First-principles data

1. amorphous In-Zn-O with In:Zn = 1:1, O atom (bonded to 3 In and 1 Zn; to 2 In and 1 Zn without the defect; 2.98 Å from the defect) at interstitial H (charge +1; as a hydroxyl; nearest metals In at 2.6 Å, In at 2.6 Å, In at 2.7 Å, In at 2.8 Å and In at 2.8 Å): HSE06 on r2SCAN geometries (remark: such values missed their lab check; a learned potential made the glass; includes a lasting rearrangement of the glass) quadrupole coupling C_Q of ¹⁷O 2.00 MHz
2. the gas-phase reaction [Lu(OH)3]2 → 2 Lu(OH)3: a collision-limit estimate on CCSD(T)//PBE0-D3(BJ) (remark: not checked against measurements) log10 of an upper bound on the high-pressure rate constant in s⁻¹ (200 °C) -14.2, log10 of an upper bound on the high-pressure rate constant in s⁻¹ (300 °C) -8.5, log10 of an upper bound on the high-pressure rate constant in s⁻¹ (400 °C) -4.5